| compound | case | theory | remark | result |
|---|---|---|---|---|
| the gas-phase reaction WOCl4(CO) → WOCl4 + CO | - | ωB97M(2)//PBE0-D3(BJ) | this method missed its lab check | ΔH_diss(298 K) of the bond 29.4 kJ mol⁻¹ |
| the gas-phase reaction Ir(C5Me5)(chd) → Ir(C5Me5) + chd | chd: 1,3-cyclohexadiene | ωB97M-V//PBE0-D3(BJ) | not checked against measurements | ΔH_diss(298 K) of the bond 453.9 kJ mol⁻¹; Gibbs free energy change of the reaction at 298 K and 1 bar 384 kJ mol⁻¹; Gibbs free energy change of the reaction at 500 K and 1 bar 336 kJ mol⁻¹; Gibbs free energy change of the reaction at 700 K and 1 bar 289 kJ mol⁻¹ |
| gas-phase reaction Ge(NMe2)2(OH)2 → Ge(NMe2)(OH)2 + NMe2 | - | ωB97M-V//PBE0-D3(BJ) | not checked against measurements | ΔH_diss(298 K) of the bond 304.4 kJ mol⁻¹; Gibbs free energy change of the reaction at 298 K and 1 bar 246 kJ mol⁻¹; Gibbs free energy change of the reaction at 500 K and 1 bar 205 kJ mol⁻¹; Gibbs free energy change of the reaction at 700 K and 1 bar 164 kJ mol⁻¹ |
| gas-phase reaction ZrI(NMe2)3 → ZrI(NMe2)2 + NMe2 | - | ωB97M(2)//PBE0-D3(BJ) | not checked against measurements | ΔH_diss(298 K) of the bond 389.9 kJ mol⁻¹ |
| gas-phase reaction TeCl(NEtMe) → TeCl + NEtMe | - | ωB97M(2)//PBE0-D3(BJ) | not checked against measurements; spin-orbit coupling is treated only roughly | ΔH_diss(298 K) of the bond 202.9 kJ mol⁻¹ |
| the gas-phase reaction Ag(acac) → Ag + acac | acac: acetylacetonato | PBE0-D3(BJ) | not checked against measurements | ΔH_diss(298 K) of the bond 219.8 kJ mol⁻¹; ΔrS(298 K, 1 bar) 141 J/(mol K) |
| gas-phase reaction Zn(NH2)(NMe2) → Zn(NMe2) + NH2 | - | CCSD(T)//PBE0-D3(BJ) | not checked against measurements | ΔH_diss(298 K) of the bond 365.4 kJ mol⁻¹ |
| the gas-phase reaction GeH3(iBu) → GeH3 + iBu | - | ωB97M-V//PBE0-D3(BJ) | - | ΔH_diss(298 K) of the bond 311.7 kJ mol⁻¹; Gibbs free energy change of the reaction at 298 K and 1 bar 261 kJ mol⁻¹; Gibbs free energy change of the reaction at 500 K and 1 bar 225 kJ mol⁻¹; Gibbs free energy change of the reaction at 700 K and 1 bar 189 kJ mol⁻¹ |
| gas-phase reaction Cu(MeCp)2 → Cu(MeCp) + MeCp | - | ωB97M-V//PBE0-D3(BJ) | not checked against measurements | ΔH_diss(298 K) of the bond 187.6 kJ mol⁻¹; Gibbs free energy change of the reaction at 298 K and 1 bar 136 kJ mol⁻¹; Gibbs free energy change of the reaction at 500 K and 1 bar 98 kJ mol⁻¹; Gibbs free energy change of the reaction at 700 K and 1 bar 59 kJ mol⁻¹ |
| gas-phase reaction Hf(MeCp)Br3 → Hf(MeCp)Br2 + Br | - | ωB97M-V//PBE0-D3(BJ) | not checked against measurements | ΔH_diss(298 K) of the bond 410.3 kJ mol⁻¹; Gibbs free energy change of the reaction at 298 K and 1 bar 367 kJ mol⁻¹; Gibbs free energy change of the reaction at 500 K and 1 bar 336 kJ mol⁻¹; Gibbs free energy change of the reaction at 700 K and 1 bar 306 kJ mol⁻¹ |
| the gas-phase reaction Si(NEtMe)4 → Si(NEtMe)3 + NEtMe | - | ωB97M-V//PBE0-D3(BJ) | not checked against measurements | ΔH_diss(298 K) of the bond 423.8 kJ mol⁻¹; Gibbs free energy change of the reaction at 298 K and 1 bar 359 kJ mol⁻¹; Gibbs free energy change of the reaction at 500 K and 1 bar 315 kJ mol⁻¹; Gibbs free energy change of the reaction at 700 K and 1 bar 271 kJ mol⁻¹ |
| gas-phase reaction ZnMe(CH2SiMe3) → ZnMe + CH2SiMe3 | - | ωB97M-V//PBE0-D3(BJ) | this method missed its lab check | ΔH_diss(298 K) of the bond 312.5 kJ mol⁻¹; Gibbs free energy change of the reaction at 298 K and 1 bar 262 kJ mol⁻¹; Gibbs free energy change of the reaction at 500 K and 1 bar 225 kJ mol⁻¹; Gibbs free energy change of the reaction at 700 K and 1 bar 188 kJ mol⁻¹ |
| gas-phase reaction BH2(NMe2) → BH(NMe2) + H | - | r2SCAN-D4//PBE0-D3(BJ) | not checked against measurements | ΔH_diss(298 K) of the bond 422.8 kJ mol⁻¹ |
| gas-phase reaction ZrCl3(NiPr2) → ZrCl3 + NiPr2 | - | CCSD(T)//PBE0-D3(BJ) | not checked against measurements | ΔH_diss(298 K) of the bond 392.8 kJ mol⁻¹ |
| gas-phase reaction TeH(OMe) → TeH + OMe | - | PBE0-D3(BJ) | not checked against measurements; spin-orbit coupling is treated only roughly | ΔH_diss(298 K) of the bond 185.4 kJ mol⁻¹; ΔrS(298 K, 1 bar) 136 J/(mol K) |
| gas-phase reaction BH2(OtBu) → BH(OtBu) + H | - | r2SCAN-D4//PBE0-D3(BJ) | not checked against measurements | ΔH_diss(298 K) of the bond 409.3 kJ mol⁻¹ |
| gas-phase reaction Cu(hfac)(thf) → Cu(hfac) + THF | hfac: hexafluoroacetylacetonato, thf: tetrahydrofuran | PBE0-D3(BJ) | this method missed its lab check | ΔH_diss(298 K) of the bond 102.3 kJ mol⁻¹; ΔrS(298 K, 1 bar) 154 J/(mol K) |
| gas-phase reaction ReMe(CO)5 → ReMe(CO)4 + CO | - | ωB97M-V//PBE0-D3(BJ) | not checked against measurements | ΔH_diss(298 K) of the bond 151.1 kJ mol⁻¹; Gibbs free energy change of the reaction at 298 K and 1 bar 102 kJ mol⁻¹; Gibbs free energy change of the reaction at 500 K and 1 bar 67 kJ mol⁻¹; Gibbs free energy change of the reaction at 700 K and 1 bar 32 kJ mol⁻¹ |
| the gas-phase reaction Zn(SMe)2 → Zn(SMe) + SMe | - | r2SCAN-D4//PBE0-D3(BJ) | not checked against measurements | ΔH_diss(298 K) of the bond 309.6 kJ mol⁻¹ |
| gas-phase reaction ZrF4(NH3) → ZrF4 + NH3 | - | ωB97M-V//PBE0-D3(BJ) | not checked against measurements | ΔH_diss(298 K) of the bond 93.4 kJ mol⁻¹; Gibbs free energy change of the reaction at 298 K and 1 bar 56 kJ mol⁻¹; Gibbs free energy change of the reaction at 500 K and 1 bar 29 kJ mol⁻¹; Gibbs free energy change of the reaction at 700 K and 1 bar 3 kJ mol⁻¹ |
| gas-phase reaction SnF(OH)3 → SnF(OH)2 + OH | - | ωB97M(2)//PBE0-D3(BJ) | not checked against measurements | ΔH_diss(298 K) of the bond 371.3 kJ mol⁻¹ |
| gas-phase reaction MgCp2(PH3) → MgCp2 + PH3 | - | PBE0-D3(BJ) | not checked against measurements; a ligand is only loosely held | ΔH_diss(298 K) of the bond 6.6 kJ mol⁻¹; ΔrS(298 K, 1 bar) 83 J/(mol K) |
| gas-phase reaction Ga(OEt) → Ga + OEt | - | ωB97M-V//PBE0-D3(BJ) | not checked against measurements | ΔH_diss(298 K) of the bond 388.9 kJ mol⁻¹; Gibbs free energy change of the reaction at 298 K and 1 bar 352 kJ mol⁻¹; Gibbs free energy change of the reaction at 500 K and 1 bar 324 kJ mol⁻¹; Gibbs free energy change of the reaction at 700 K and 1 bar 295 kJ mol⁻¹ |
| gas-phase reaction YCp3(C2H4) → YCp3 + C2H4 | - | r2SCAN-D4//PBE0-D3(BJ) | not checked against measurements | ΔH_diss(298 K) of the bond 19.4 kJ mol⁻¹ |
| the gas-phase reaction TiCl4(PMe3) → TiCl4 + PMe3 | - | ωB97M-V//PBE0-D3(BJ) | not checked against measurements | ΔH_diss(298 K) of the bond 78.1 kJ mol⁻¹; Gibbs free energy change of the reaction at 298 K and 1 bar 30 kJ mol⁻¹; Gibbs free energy change of the reaction at 500 K and 1 bar -4 kJ mol⁻¹; Gibbs free energy change of the reaction at 700 K and 1 bar -38 kJ mol⁻¹ |
| gas-phase reaction LaCl2(OH) → LaCl2 + OH | - | ωB97M(2)//PBE0-D3(BJ) | not checked against measurements | ΔH_diss(298 K) of the bond 538.2 kJ mol⁻¹ |
| gas-phase reaction Ir(C5Me5)(CO)2 → Ir(CO)2 + C5Me5 | - | CCSD(T)//PBE0-D3(BJ) | not checked against measurements; spin-orbit coupling is treated only roughly | ΔH_diss(298 K) of the bond 403.3 kJ mol⁻¹ |
| the gas-phase reaction B(NH2)2(NMe2) → B(NH2)(NMe2) + NH2 | - | ωB97M(2)//PBE0-D3(BJ) | not checked against measurements | ΔH_diss(298 K) of the bond 518.5 kJ mol⁻¹ |
| the gas-phase reaction SbCl2(OtBu) → SbCl2 + OtBu | - | CCSD(T)//PBE0-D3(BJ) | not checked against measurements | ΔH_diss(298 K) of the bond 311.1 kJ mol⁻¹ |
| the gas-phase reaction ZrBr(OMe)3 → Zr(OMe)3 + Br | - | PBE0-D3(BJ) | not checked against measurements | ΔH_diss(298 K) of the bond 432.4 kJ mol⁻¹; ΔrS(298 K, 1 bar) 151 J/(mol K) |
| gas-phase reaction BMe2(NEt2) → BMe(NEt2) + Me | - | PBE0-D3(BJ) | not checked against measurements | ΔH_diss(298 K) of the bond 414.5 kJ mol⁻¹; ΔrS(298 K, 1 bar) 170 J/(mol K) |
| gas-phase reaction MnCp(CO)2(PEt3) → MnCp(CO)2 + PEt3 | - | CCSD(T)//PBE0-D3(BJ) | a ground state's spin is unsure | ΔH_diss(298 K) of the bond 249.4 kJ mol⁻¹ |